Q: What does HSE06 on r²SCAN geometries give for an O atom (bonded to 2 In, 1 Ga and 1 Zn; 3.16 Å from the defect) at an O vacancy (charge 0; the missing O was bonded to 1 In and 3 Zn; nearest metals Zn at 1.5 Å, Zn at 1.6 Å, In at 2.0 Å, Zn at 3.1 Å and Ga at 3.6 Å) in amorphous In-Ga-Zn oxide (In:Ga:Zn = 2:1:2) (remark: such values missed their lab check; a learned potential made the glass)?
A: The ¹⁷O NMR quadrupolar coupling parameter C_Q is -1.98 MHz.

Task: estimate the DFT-r2SCAN result for a Re(Hf) center in monoclinic hafnium oxide (N↑ − N↓ equivalent to 2 μB at q = -1 and 3 μB at q = -2) (remark: a lower electronic state was found; one charge is never the lowest (negative U); the spin is unsure; such energies were too low in their lab check).
Answer: vertical photoionisation energy for electron release from charge state -2 2.39 eV

Q: What does RPBE give for the W/Cl/W sandwich with bcc (110) leads and an Cl coverage of 7 atoms/nm² (listed in order from bottom to top, close-packed rows aligned in plane) (remark: the same calculation in r2SCAN missed its lab check; an idealized interface; a lower structure may exist)?
A: The work of separation along the weakest cleavage plane is 1.15 J/m².

Task: estimate the DFT-r2SCAN result for a hydroxyl's H at an O vacancy holding two H (charge +2) in amorphous ternary oxide containing indium and zinc in a mole ratio of 1 to 3 (remark: such values missed their lab check, which had only other elements; a learned potential made the glass).
Answer: mean abs(C_Q) for ²H over 4 sites 0.233 MHz, min abs(C_Q) for ²H over 4 sites 0.171 MHz, unsigned quadrupolar coupling C_Q of the ²H nucleus, greatest value among 4 sites 0.276 MHz and SD (1σ) of abs(C_Q) for ²H over 4 sites 0.048 MHz

Task: estimate the DFT-r2SCAN result for ZrO2 in the polar orthorhombic Pca2_1 structure doped with Sn at 3.12% of cation sites and containing uncompensated O vacancies at 1.56% of O sites (stress-free, Zr31SnO63 SQS supercell, one configuration) (remark: not checked against measurements).
Answer: lattice parameter a 5.298 Å, b 5.065 Å and lattice constant c 5.107 Å

Q: What does r²SCAN on HSE06 geometries give for interstitial As in zinc-blende GaAs (F-43m) (charge 0, spin 1/2, about Cs symmetry, nucleus: Ga with 4 As at 2.44 to 2.46 Å, 5.6 Å from the atom with the most spin, mean of 2 alike)?
A: The integrated spin magnetization in the atom's Voronoi volume is 0.015 electrons.

Q: What does ωB97M-V/SMD//B3LYP-D4 give for the first transition state in the aqueous cleavage of the Si-O bond of Si(CH3)(OH)2-OSi(OH)3 (a cluster model of a low-k organosilicate) by HF with H3O⁺ (3 further explicit waters, etchant at 1 mol/L, its parts already together, associative path; at this point: Si-F forms and 2 H transfers)?
A: The Si–O(leaving group) Wiberg bond index is 0.70, the central Si atomic charge (IAO) is 1.83 e, the net atomic charge of the leaving O from IAO population analysis is -1.01 e and the Wiberg bond index (WBI) for the incipient Si–F bond is 0.21.

Q: What does r²SCAN ΔSCF give for an O atom (neighbours Ga at 1.85 Å (which has 4 O), Zn at 1.90 Å (4 O), In at 2.22 Å (4 O), In at 2.32 Å (6 O); 3.49 Å from the defect) at an O vacancy holding one H (charge +1; as H on metal; the missing O was bonded to 1 In and 2 Ga; nearest metals In at 1.9 Å, Ga at 2.4 Å, Ga at 2.7 Å, Zn at 3.2 Å and Zn at 3.3 Å) in amorphous mixed oxide of indium, gallium and zinc in the atomic proportions 2:1:1 (remark: not checked against measurements; a learned potential made the glass; without the cell's charged background, about 0.2 eV higher per unit of positive charge)?
A: The O 1s core-level shift (CLS) from the mean O binding energy in the pristine film is 0.01 eV.

Q: What does LAK on r²SCAN geometries give for H-doped β-Ga2O3 (C2/m, 1.67% of O sites substituted, 9.5×10²⁰ cm⁻³) (neutral dopants periodically arranged on Cs sites adjoining 3 Ga (including 1 tetrahedral), undoped lattice constants from r2SCAN, SOC omitted) (remark: the same calculation in HSE06 missed its lab check; another form is close in energy, and other methods may prefer it)?
A: The electron optical effective mass is 0.522 m0 and the bare free-carrier plasmon energy is 1.59 eV.

Task: estimate the r²SCAN + spin-orbit coupling result for B2 YRh (Pm-3m) (r2SCAN structure).
Answer: ⟨vF⟩ 6.13 ×10⁵ m/s

Task: estimate the DFT-PBEsol result for sphalerite-type Zn0.67Mg0.33O with Sn occupying 2.08% of the cation sublattice and compensating vacancies occupying 2.08% of it (stress-free, Zn30Mg16SnO48 SQS supercell, one configuration) (remark: not checked against measurements).
Answer: lattice parameter a 4.566 Å

Task: estimate the r²SCAN+rVV10 result for the band of the O-H stretch of OH bonded to two Al (the higher in wavenumber of 2 such; 3 modes per cell) at the reacting site before the step O-H* + SiCl4 → O-SiCl3* + HCl on OH-terminated α-Al2O3(0001) with 15.3 bridging OH nm⁻² (1.4 nm² per periodic cell) (remark: not checked against measurements).
Answer: integrated IR absorption intensity per cell, polarised along the surface normal 37 km/mol